Calculations on a neutral Ge vacancy (site 1 of 4) in Ge2SiN4 [Pm] (42-atom cell, from the pure elements) with r²SCAN yield a ΔE_f of 9.17 eV.
Calculations on a neutral Ge-on-Si antisite (next to 3 Ge, 2 Si and 5 W) in WGeSi [Fmm2] (27-atom cell, from the pure elements) with PBE yield a ΔE_f of 0.57 eV.
Calculations on the V_{Sn}[0] defect (site 1 of 2) in Si4Sn [Cm] (30-atom cell, Si-rich growth conditions) with vdW-DF-C09 (remark: doubtful: it includes the strain energy of another functional's geometry) yield a ΔE_f of 3.38 eV.
With r²SCAN, we obtain for the P_{Ga}[0] defect (next to 1 As and 3 P) in As3Ga2In4P3 [Cm] (relative to the pure elements, supercell of 36 atoms) a ΔE_f of 2.63 eV.
With PBEsol, we obtain for the V_{Cu}[0] defect in CuKO [I4/mmm] (relative to the pure elements, supercell of 36 atoms) a ΔE_f of 1.23 eV.
With PBE, we obtain for the V_{Zn}[0] defect in In2Se4Zn [I-4] (referenced to the elemental phases, 35 atoms per supercell, biaxial ε_∥ = -1% in (001)) a ΔE_f of 3.28 eV.
With rev-vdW-DF2, we obtain for the V_{Mo}[0] defect (next to 6 Se) in Mo2SSe7W2 [Pm] (relative to the pure elements, supercell of 24 atoms) a ΔE_f of 4.79 eV.
With PET-OMAD-S (machine-learned potential), we obtain for a neutral C vacancy in Ti2HfCN2 [P3m1] (24-atom cell, from the pure elements) a ΔE_f of 1.54 eV.
Calculations on a neutral Cr vacancy in CaCrF4 [I4/mcm] (24-atom cell, from the pure elements) with LDA (remark: doubtful: it includes the strain energy of another functional's geometry) yield a ΔE_f of 1.03 eV.
Calculations on a neutral N vacancy (next to 1 Ge and 2 Si) in GeSi5N8 [I-4] (28-atom cell, from the pure elements) with PBEsol yield a ΔE_f of 4.29 eV.
With PBE, we obtain for the V_{Ti}[0] defect in SiTi [Cmmm] (32-atom cell, Si-rich growth conditions) (remark: doubtful: it includes the strain energy of another functional's geometry) a ΔE_f of 0.43 eV.
Calculations on the V_{Al}[0] defect in AlGaO6Sc2 [R3] (relative to the pure elements, supercell of 40 atoms) with MACE-MPA-0 (machine-learned potential) yield a ΔE_f of 11.35 eV.
Calculations on a neutral Mg vacancy (site 1 of 2) in C14 Mg2Y [P63/mmc] (36-atom cell, Y-rich) with optB88-vdW (remark: doubtful: it includes the strain energy of another functional's geometry) yield a ΔE_f of 1.14 eV.
With PET-OMat-S (machine-learned potential), we obtain for the V_{S}[0] defect (next to 4 Cd) in Cd2S3SeZn2 [P3m1] (relative to the pure elements, supercell of 32 atoms) a ΔE_f of 2.60 eV.
With r²SCAN, we obtain for the Ge_{i}[0] defect in Ge3Si [R-3m] (32-atom cell, Si-rich growth conditions) (remark: doubtful: it includes the strain energy of another functional's geometry) a ΔE_f of 3.50 eV.
With PBE, we obtain for the V_{Al}[0] defect in AlN3ScY [P3m1] (relative to the pure elements, supercell of 24 atoms) a ΔE_f of 7.39 eV.
With r²SCAN, we obtain for the C_{i}[0] defect in beta-BW [Cmcm] (28-atom cell, W-rich growth conditions) (remark: doubtful: it includes the strain energy of another functional's geometry) a ΔE_f of 4.57 eV.
Calculations on a neutral Li vacancy (site 1 of 2) in 9R Li [R-3m] (48-atom cell, from the pure elements) with LAK (remark: doubtful: it includes the strain energy of another functional's geometry) yield a ΔE_f of 0.66 eV.
Calculations on the V_{N}[0] defect (next to 4 Nb and 2 Ta) in N4Nb3Ta [Pmm2] (relative to the pure elements, supercell of 32 atoms) with PET-OMAD-S (machine-learned potential) yield a ΔE_f of 3.86 eV.
With PET-OMat-S (machine-learned potential), we obtain for the V_{Pd}[0] defect (site 2 of 2) in PdSSe [P2_1/c] (relative to the pure elements, supercell of 24 atoms) (remark: doubtful: it includes the strain energy of another functional's geometry) a ΔE_f of 1.39 eV.
With MACE-MPA-0 (machine-learned potential), we obtain for a neutral O interstitial in CsKAg4Cl4IBr [Pm] (24-atom cell, from the pure elements) a ΔE_f of 0.51 eV.
With PBE, we obtain for the In_{As}[0] defect (next to 3 Ga and 1 In) in As2Ga2InSb [P3m1] (relative to the pure elements, supercell of 24 atoms) (remark: doubtful: it includes the strain energy of another functional's geometry) a ΔE_f of 2.07 eV.
Calculations on a neutral O interstitial in Mg3P2 [P-3m1] (30-atom cell, Mg-rich) with SevenNet-l3i5 (machine-learned potential) yield a ΔE_f of -2.41 eV.
With PET-MAD-S 1.6 (machine-learned potential), we obtain for a neutral F interstitial in GaGe2SbTe5 [P3m1] (36-atom cell, from the pure elements) (remark: doubtful: it includes the strain energy of another functional's geometry) a ΔE_f of -2.97 eV.
Calculations on the S_{Te}[0] defect (site 3 of 3) in Ga4STe3 [P3m1] (referenced to the elemental phases, 32 atoms per supercell, biaxial ε_∥ = -2% in (0001)) with PET-OMAD-S+D3(BJ) (machine-learned potential) yield a ΔE_f of -0.85 eV.
Calculations on the V_{Mn}[0] defect in Al2MnO4 spinel [Fd-3m] (relative to the pure elements, supercell of 28 atoms) with r²SCAN yield a ΔE_f of 5.42 eV.
Calculations on the Cu_{i}[0] defect in alpha-CsF2H [I4/mcm] (relative to the pure elements, supercell of 32 atoms) with PBE (remark: doubtful: it includes the strain energy of another functional's geometry) yield a ΔE_f of 3.40 eV.
Calculations on a neutral Ge-on-Sn antisite in SnGeSiN4 [Cm] (28-atom cell, from the pure elements) with PET-OMat-S+D3(BJ) (machine-learned potential) yield a ΔE_f of -0.84 eV.
Calculations on the In_{i}[0] defect in AlC2InTi4 [P-6m2] (relative to the pure elements, supercell of 32 atoms) with PBE yield a ΔE_f of 2.04 eV.
Calculations on the Mo_{V}[0] defect in MoS2Te2V [P3m1] (relative to the pure elements, supercell of 24 atoms) with PBE+D3(BJ) yield a ΔE_f of 0.38 eV.
Calculations on the V_{Mg}[0] defect in Mg4O8SiSn [F-43m] (relative to the pure elements, supercell of 28 atoms) with revTPSS (remark: doubtful: it includes the strain energy of another functional's geometry) yield a ΔE_f of 8.73 eV.
Calculations on a neutral S vacancy (site 2 of 3) in Ta2PdS6 [C2/m] (27-atom cell, from the pure elements) with PET-OMat-S (machine-learned potential) (remark: doubtful: it includes the strain energy of another functional's geometry) yield a ΔE_f of 2.07 eV.